Simulation summary

r2SCAN+rVV10 run on bare W(110), HfCl4 adsorbed on a full inhibitor layer of 1,2,4-triazole (bound by triazole → C2H3N3*; 2.7 per nm²), 1.48 nm² cell finished: shortest chlorine–tungsten distance, from the molecule to the surface = 2.58 angstrom, shortest Hf–N distance between the molecule and an inhibitor (Hf in the molecule, N in the inhibitor) = 2.11 angstrom, height of the precursor Hf atom above the topmost heavy atom of the undisturbed layer = 2.2 angstrom, Bader charge of the adsorbate = -0.17 e